DFT results

## hexagonal WMo<sub>4</sub>N<sub>5</sub> (tungsten molybdenum nitride) in P-6m2, No. 187, O<sub>N</sub> (site 3 of 3), 1 in 20
r2SCAN results
remark: doubtful
substitution energy E<sub>sub</sub>: -0.55 eV

## orthorhombic Mg-La-Co compound MgLa<sub>2</sub>Co<sub>2</sub> in Immm, No. 71, (010) surface plane, 8.6 Å film
AM05 results
theoretical band gap: 0.00 eV

## monoclinic Ge<sub>2</sub>STe in P2<sub>1</sub>/m, No. 11, (110) surface plane, 13.1 Å film
HSE06 results
theoretical lowest direct bandgap: 1.235 eV

## hexagonal NbMnAs (niobium manganese arsenide) in P-62m, No. 189
PBEsol results
remark: not the ground state
total magnetic moment per atom: 0.47 μ_B/atom

## rhombohedral Au-Zn-Ga compound Au<sub>6</sub>Zn<sub>8</sub>Ga in R-3, No. 148
GAM results
remark: doubtful: it includes the strain energy of another functional's geometry
formation energy per atom: 0.03 eV per atom

## 1T-platinum ditelluride, In<sub>Pt</sub>, 1 in 9
HSE06 results
remark: doubtful: it relaxed to a cell whose proportions differ from the given one's by over 8%
substitution energy E<sub>sub</sub>: 1.13 eV

## Zr2ZnAl, (100) film, about 11 Å thick ({110} on the underlying tetragonal axes), with Ga for the outermost Al
HSE12s results
WF: 3.84 eV

## Sr2Ca2SbBiO in I4mm, (100) surface, 4.8 Å film
LDA results
EA: 1.77 eV

## trigonal HfZr<sub>2</sub>S<sub>6</sub> (hafnium zirconium sulfide) in P-31m, No. 162
r2SCAN results
theoretical band gap: 1.18 eV

## orthorhombic YTaIr<sub>2</sub>Sb<sub>2</sub> (yttrium tantalum iridium antimonide) in Pmn2<sub>1</sub>, No. 31
LDA results
CBM effective mass: 0.71 m₀

## antifluorite magnesium germanide in Fm-3m, No. 225, Be<sub>Mg</sub>, 1 in 32
HSE06 results
remark: doubtful: it includes the strain energy of another functional's geometry
substitution energy E<sub>sub</sub>: 1.58 eV

## monoclinic Fe-Co-Ni-Au compound FeCoNiAu<sub>3</sub> in Pm, No. 6
PBEsol results
average nearest-neighbor distance around Au (CN = 12): 2.719 Å

## orthorhombic PdAgO<sub>3</sub> (palladium silver oxide) in Cmmm, No. 65, N<sub>O</sub> (3-fold site), 1 in 18
r2SCAN+rVV10 results
density of states N(E) averaged over approximately E<sub>F</sub> ± 0.4 eV: 0.349 states/eV per atom

## tetragonal Ba-Mg-Cu compound BaMgCu in P4/nmm, No. 129, neutral V<sub>Mg</sub>, 24-atom cell
WC results
remark: doubtful: it relaxed to a cell whose proportions differ from the given one's by over 8%
density of states N(E) averaged over approximately E<sub>F</sub> ± 0.4 eV: 0.710 states/eV per atom

## trigonal Mn-Cu-Al compound MnCu<sub>3</sub>Al<sub>6</sub> in P3m1, No. 156, (11-20) surface plane, 4.1 Å film
HSE12s results
WF: 4.38 eV

## tetragonal La-Sc-In compound LaSc<sub>2</sub>In<sub>3</sub> in P4/mmm, No. 123, (101) surface plane, 10.3 Å film
LDA results
WF: 3.66 eV

## tetragonal uranium oxysulfide in P4/nmm, No. 129, Br<sub>S</sub>, 1 in 8
PBEsol+SOC results
remark: doubtful
density of states N(E) averaged over approximately E<sub>F</sub> ± 0.4 eV: 1.617 states/eV per atom

## monoclinic RhTeBr in C2/m, No. 12, sheet, 3 layers
rVV10 results
CBM effective mass: 0.35 m₀

## rhombohedral Mg-Zn compound Mg<sub>5</sub>Zn in R32, No. 155, neutral V<sub>Zn</sub>, 48-atom cell, Zn-rich
HSE06 results
remark: doubtful: it includes the strain energy of another functional's geometry
formation energy E<sub>f</sub>: 0.92 eV

## Cr<sub>2</sub>TeO<sub>6</sub>, (001) film, about 9 Å thick, with S for the outermost O
PBEsol results
highest spin moment of any atom: 2.392 μB

## tetragonal Mn-Fe-Co compound MnFeCo<sub>2</sub> in I-4m2, No. 119
PBEsol+DMFT results
maximum long-time d-shell magnetic moment in the paramagnetic phase: 1.462 μB
largest instantaneous d-shell magnetic moment: 2.489 μB

## rhombohedral AcCd<sub>2</sub>BiO<sub>6</sub> (actinium cadmium bismuth oxide) in R3, No. 146, Ga<sub>Cd</sub> (site 2 of 2), 1 in 6
HSE06 results
remark: doubtful
total spin moment m<sub>s</sub> of the cell: 0.500 μB
highest spin moment of any atom: 0.098 μB

## VSe2, neutral V-on-Se antisite in a sheet, 36-atom cell
PBEsol results
total spin moment m<sub>s</sub> of the cell: 4.903 μB
highest spin moment of any atom: 0.631 μB

## tetragonal Ta-Nb-Pd compound Ta<sub>5</sub>Nb<sub>4</sub>Pd in P4/mmm, No. 123, (110) surface plane, 9.3 Å film
rev-vdW-DF2 results
theoretical band gap: 0.00 eV

## cubic LiLuNiGe (lithium lutetium nickel germanide) in F-43m, No. 216, (110) surface plane, 4.3 Å film
PBEsol results
WF: 3.26 eV

## CuPN2 in I-42d, Fe substituting for Cu, 1 in 8
r2SCAN results
substitution energy E<sub>sub</sub>: 0.81 eV

## orthorhombic Ag<sub>3</sub>Cl<sub>4</sub>F<sub>2</sub> in Imm2, No. 44
r2SCAN+D3(BJ) results
mass density: 4.439 g/cc
mean nearest-neighbor separation: 2.264 Å
a: 5.837 Å
cell length b: 10.54 Å
lattice parameter c: 6.125 Å
average nearest-neighbor distance around F (CN = 2): 2.133 Å

## In4Se3S, neutral Se vacancy (site 3 of 6) in a sheet, 32-atom cell
HSE06 results
theoretical largest spacing between adjacent energy levels near the Fermi level: 1.147 eV
theoretical energy gap between occupied and unoccupied states: 1.147 eV

## CdIrRhAl in F-43m
PET-OMat-S (machine-learned potential) results
cell volume per atom: 15.3 Å³ per atom

## orthorhombic MgSn<sub>2</sub>Sb<sub>2</sub> (magnesium tin antimonide) in Cmc2<sub>1</sub>, No. 36, (110) surface plane, 9.1 Å film
HSE03 results
remark: doubtful: this k-mesh is coarse for a metal
IP: 4.20 eV

## Y2RuNi3Ga4 in P-4m2
optB88-vdW results
density of states N(E) averaged over approximately E<sub>F</sub> ± 0.4 eV: 0.591 states/eV per atom

## tetragonal Ta-V-Mo compound Ta<sub>5</sub>VMo<sub>4</sub> in P4/mmm, No. 123
PBEsol results
K<sub>0</sub>: 236 GPa